## triclinic Cl3I4P [P-1, No. 2]
r2SCAN+D4 results
E_form: -0.39 eV per atom